Simulation summary

* La5Ga2 in C2/c, (001) surface, 13.0 Å film: mBEEF (remark: doubtful: it includes the strain energy of another functional's geometry) surface energy 0.90 J/m2
* Ni4 Sn2 Sr1 in I4/mcm, (101)-oriented surface, 13.7 Å thick film: SevenNet-l3i5 (machine-learned potential) surface energy 0.97 J/m2
* Mo6 Ta1 Ti2 in C2/m, (010)-oriented surface, 6.6 Å thick film: r2SCAN+SOC (remark: doubtful: it includes the strain energy of another functional's geometry) surface energy 2.98 J/m2
* Al2 Ga2 In1 N5 in I4mm, (110)-oriented surface, 6.4 Å thick film: HSE12 (remark: doubtful: it includes the strain energy of another functional's geometry) surface energy 0.90 J/m2
* Ag1 Al2 Ti1 in P4mm, (110)-oriented surface, 6.3 Å thick film: PET-OMat-S (machine-learned potential) surface energy 1.14 J/m2
* TaAsO5 in P4/n, (100) surface, 6.6 Å film: r²SCAN surface energy 1.07 J/m2
* Br1 Cs1 O3 in R3m, (11$\bar{2}$0)-oriented surface, 16.1 Å thick film: r2SCAN+D4 surface energy 0.27 J/m2
* Ba3Sr in P-6m2, (11-20) surface, 4.3 Å film: r²SCAN surface energy 0.36 J/m2
* Ba1 Co1 Fe1 P2 in I$\bar{4}$m2, (100)-oriented surface, 3.7 Å thick film: r²SCAN (remark: doubtful) surface energy 1.21 J/m2
* Sc4 Y1 in I4/m, (110)-oriented surface, 15.5 Å thick film: PET-OMAD-S (machine-learned potential) surface energy 1.34 J/m2
* Ga2 Hf6 Pd1 in P$\bar{6}$2m, (10$\bar{1}$0)-oriented surface, 6.7 Å thick film: r2SCAN+SOC (remark: doubtful: it includes the strain energy of another functional's geometry) surface energy 2.09 J/m2
* V4Mo5 in I4/mmm, (110) surface, 12.9 Å film: optB86b-vdW (remark: doubtful: it includes the strain energy of another functional's geometry) surface energy 3.00 J/m2